DFT results

[rev-vdW-DF2//r2SCAN+rVV10] clean W(110), reaction MoCl5 → MoCl4* + Cl* at a full inhibitor layer of benzaldehyde (bound by benzaldehyde → C7H5O* + ½ H2; 2.0 per nm²), cell footprint 1.48 nm² (remark: not checked against measurements; an unconfirmed saddle; other bonds change too; the inhibitors move aside, over an unknown barrier): ΔE‡ relative to the separated reactants = -0.70 eV, activation barrier relative to the adsorbed state = 1.10 eV, ΔE‡ shift of the TS level by the inhibitor (inhibited − uninhibited, best site on each) = 5.44 eV
[detailed balance with unit sticking on r2SCAN+rVV10//rev-vdW-DF2] CoO on Co(0001) (remark: the same calculation in rev-vdW-DF2 missed its lab check on binding energies): log10 k_des(200 °C) in s⁻¹ = -35.3, log10 k_des(300 °C) in s⁻¹ = -26.2, log10 k_des(400 °C) in s⁻¹ = -19.8
[PBEsol] hcp Ru (space group P63/mmc), Mg on Ru's site (remark: this method missed its lab check): relaxation volume = 2.4 Å3, slope of the defect formation energy versus biaxial strain in the (001) plane (tensile positive) = -31 meV/%, formation energy change per unit tensile strain under [100] uniaxial stress = -12 meV/%
[r2SCAN with a full core hole] amorphous oxide with a metal composition of In:Ga:Zn = 4:2:3, O atom (of a hydroxyl; neighbours Zn at 2.02 Å (which has 4 O), In at 2.21 Å (6 O), Zn at 2.26 Å (5 O); H at 0.970 Å; 0.97 Å from the defect) at interstitial H (charge +1; as a hydroxyl; nearest metals Zn at 2.5 Å, Zn at 2.7 Å, Zn at 2.8 Å, In at 2.9 Å and Ga at 3.6 Å) (remark: such values missed their lab check; a learned potential made the glass): ΔE_onset (O K-edge XAS, relative to the same atom without the defect) = 2.04 eV, O K-edge NEXAFS centroid shift referenced to the same atom without the defect = 0.75 eV
[HSE06] alpha-aluminum(III) oxide (space group #167), La substituting for Al, charge +2, spin 1, about C1 symmetry, nucleus: Al with 6 O at 1.84 to 1.98 Å, 1.88 Å from the atom with the most spin (remark: the isotropic part lacks core polarization): isotropic ²⁷Al HFCC = -6.55 MHz, ²⁷Al anisotropic hyperfine constant b (A∥ = a + 2b) = 0.38 MHz
[r2SCAN+rVV10] InEt3 adsorbed on bare wurtzite ZnO(10-10), adsorbed as the whole molecule, 0.75 per square nanometre (remark: partly dissociated, with a bond stretched by over 18%; at best metastable, as a reacted form is lower in r2SCAN+rVV10): total Bader charge summed over the adsorbate atoms, net of nuclear charge = 0.22 e, ΔE_vac on adsorption = -0.65 eV
[r2SCAN on r2SCAN+rVV10 geometries] amorphous phase of MgSiO₃, reaction Si-O + H2O → Si-OH + H-O of one molecule with one Si-O bond, Si–O scission at a site chosen as representative, 1.61 Å bond, target Si bound to 4 O, leaving-group O shared by 1 Si and 3 Mg at 82°, 99° and 113° to the cleaved bond (remark: not checked against measurements; a learned potential made the glass; other bonds change too; the search is unsure in glasses with a metal): insertion energy of the intact molecule from the gas phase to a site beside the bond in the empty glass = 0.25 eV
[r²SCAN] C (space group Fd-3m), interstitial O, charge 0, C2 symmetry, local vibrational mode: the highest of 2 found about its light atoms, an asymmetric C-O-C stretch: harmonic ¹⁶O → ¹⁸O isotope shift for the defect O atom = -65.4 cm⁻¹